Computed values

The (C_O + C_O) complex in α-quartz SiO2 (P3_221, trigonal) (charge +1, spin 1/2, about C1 symmetry, nucleus: O with 2 Si at 1.59 to 1.62 Å, 3.78 Å from the atom with the most spin) was studied in HSE06 hybrid DFT (remark: this charge is never the stable one), where its net p spin on the atom (in its PAW sphere) equals 0.008 electrons.